Computed values

BaCoO₆Os (P312)
functional: HSE06
computed minimum vertical gap between the valence and conduction bands: 1.93 eV

BaCo₂F₈Mg (P1̄)
functional: r2SCAN+U
average spin moment m_s per Co site including the moments it induces: 3 μB

CsNa₂Se₄V (I4̄2m)
functional: r2SCAN+rVV10
size of the Na NMR quadrupolar coupling C_Q: 3.11 MHz
highest zero-field quadrupole resonance frequency of the Na nuclei: 1.56 MHz
V_zz(V): -0.80 ×10²¹ V/m²
electric field gradient asymmetry η at the vanadium nucleus: 0.00
size of the V NMR quadrupolar coupling C_Q: 1.01 MHz
highest zero-field quadrupole resonance frequency of the V nuclei: 0.216 MHz

La₆MnSb₁₅ (Imm2)
functional: r2SCAN+rVV10
average Bader charge of La: 1.53 e
average Bader charge of Mn: 0.56 e
average Bader charge of Sb: -0.65 e

LiPa₂Se₆Tl₃ (C2/m)
functional: r2SCAN+rVV10 shifted to the HSE06 gap
n(0): 2.54
high-frequency dielectric constant ε_∞: 6.47
optical constant n at 589 nm: 2.73
long-wavelength birefringence: 0.120
double refraction for 589 nm light: 0.134
lowest photon energy with direct absorption coefficient α_dir ≥ 1 μm⁻¹: 2.29 eV

Al₇CaZn₅ (Imm2)
functional: r2SCAN
ΔH_f: -0.1 eV per atom

As₄Fe (C2/c)
functional: r2SCAN
mean atomic volume: 18 A^3/atom

orthorhombic As₂BaZn₂
functional: r2SCAN
elastic stiffness constant C44: 33.2 GPa
elastic stiffness constant C55: 30.6 GPa
elastic stiffness constant C66: 41.4 GPa

Ca₃Ga₃Ge₂Ni (P6̄2m)
functional: r2SCAN
computed E_gap: 0.0 eV

C₂₀H₂₄F₆N₆O₂Si (P1̄)
functional: r2SCAN+rVV10
average volume of nitrogen atoms by Bader partitioning: 13.4 Å³
average volume of hydrogen atoms by Bader partitioning: 4.5 Å³
average volume of silicon atoms by Bader partitioning: 2.3 Å³
average volume of carbon atoms by Bader partitioning: 9.5 Å³
average volume of oxygen atoms by Bader partitioning: 20.1 Å³
average volume of fluorine atoms by Bader partitioning: 14.8 Å³

BrHSU (R3m)
functional: r2SCAN+rVV10
m_h (∥ ab): 6.5 m₀

AgSSeY (P2₁)
functional: r2SCAN
elastic stiffness constant C44: 44.0 GPa
elastic stiffness constant C55: 30.6 GPa
elastic stiffness constant C66: 30.8 GPa
elastic stiffness constant C15: -1.7 GPa
elastic stiffness constant C25: 0.0 GPa
elastic stiffness constant C35: -3.0 GPa

Sc3NpS6 (P21/m)
functional: r2SCAN
onset of opposite-spin states below the top of the valence band: 0.73 eV
E_CBM(opposite spin) − E_CBM: 0.12 eV

Ag₅Au₆Sn (Immm)
functional: r2SCAN
average Bader charge of Ag: 0.20 e
average Bader charge of Au: -0.29 e
average Bader charge of Sn: 0.75 e

Cl₅MnPbRb (C2/c)
functional: r2SCAN+U+rVV10
Curie–Weiss temperature: -3.9 K

Cl₂Hg (Pnma)
functional: r2SCAN+rVV10
electron DOS effective mass: 0.58 m₀
CB effective density of states at 300 K: 1.1e+19 per cm³
energy distance from the lowest conduction band to the next: 0.80 eV
m_h: 1.8 m₀
density of states effective mass of holes: 1.8 m₀
VB effective density of states at 300 K: 6.2e+19 per cm³

C₁₃H₁₃Cl₄N₂OSb (P1̄)
functional: r2SCAN+rVV10
size of the O NMR quadrupolar coupling C_Q: 10.6 MHz
highest zero-field quadrupole resonance frequency of the O nuclei: 2.89 MHz

B₁₀H₁₀Li₂ (P6₄22)
functional: r2SCAN
pressure coefficient of the band gap dE_g/dP: -43.4 meV/GPa
computed V(dE_g/dV): 0.77 eV
computed direct band gap deformation potential ∂E_g,dir/∂ln V: 0.77 eV
bulk modulus B: 17.7 GPa

AgS₂Se₆Ta₄ (C2/m)
functional: r2SCAN+rVV10
Ta–S nearest-neighbor distance: 2.43 Å
Ta–Se nearest-neighbor distance: 2.60 Å
Ag–Se nearest-neighbor distance: 2.77 Å

Ca₂NbO₆Ti (P2₁/m)
functional: r2SCAN+U
Pugh's ductility index (B/G): 1.88
longitudinal wave velocity: 8.02 km s⁻¹
transverse speed of sound: 4.47 km s⁻¹
v_m: 4.98 km s⁻¹
Debye characteristic temperature: 649 K
minimal lattice thermal conductivity (k_min): 1.8 W/mK

Ge₂InNd₂ (P4/mbm)
functional: r2SCAN
reflectivity at 450 nm: 53 %
reflectivity at 550 nm: 53 %
reflectivity at 633 nm: 56 %
reflectivity at 650 nm: 57 %

Co₂IrZr₆ (Immm)
functional: r2SCAN
reflectivity at 450 nm: 56 %
reflectivity at 550 nm: 58 %
reflectivity at 633 nm: 58 %
reflectivity at 650 nm: 58 %

Ca2NpVO6 (P21/c)
functional: r2SCAN+U
computed E_gap: 0.9 eV

HfCu2As2 (P-3m1)
functional: HSE06
computed E_gap: 0.0 eV

As₄Co₆Zr (P6̄m2)
functional: r2SCAN
ΔH_f: -0.3 eV per atom

CuInLu (P6̄2m)
functional: r2SCAN
average volume of lutetium atoms by Bader partitioning: 15.8 Å³
average volume of copper atoms by Bader partitioning: 19.8 Å³
average volume of indium atoms by Bader partitioning: 23.8 Å³

H₄N₂Sr (P2₁/c)
functional: HSE06
computed E_gap: 3.8 eV

Bi₂O₈Pd₃Rh (P1̄)
functional: r2SCAN
Pd–O nearest-neighbor distance: 1.98 Å
Rh–O nearest-neighbor distance: 2.01 Å
Bi–O nearest-neighbor distance: 2.27 Å

F₉SbSn₃ (Pbcm)
functional: r2SCAN
average volume of tin atoms by Bader partitioning: 23.5 Å³
average volume of antimony atoms by Bader partitioning: 18.6 Å³
average volume of fluorine atoms by Bader partitioning: 15.3 Å³

CuMgScZr (P4mm)
functional: r2SCAN
Mg–Cu nearest-neighbor distance: 2.76 Å
Sc–Cu nearest-neighbor distance: 2.78 Å
shortest Zr–Zr bond length: 3.12 Å

CoGeIn₂O₆ (R3)
functional: r2SCAN+U
Ge–O nearest-neighbor distance: 1.88 Å
Co–O nearest-neighbor distance: 2.03 Å
In–O nearest-neighbor distance: 2.10 Å

Hf₄S₈Sr (R3̄m)
functional: r2SCAN
remark: metallic, and in good metals electrons carry most of the heat
Pugh's ductility index (B/G): 1.47
longitudinal wave velocity: 3.95 km s⁻¹
transverse speed of sound: 2.36 km s⁻¹
v_m: 2.61 km s⁻¹
Debye characteristic temperature: 266 K
minimal lattice thermal conductivity (k_min): 0.57 W/mK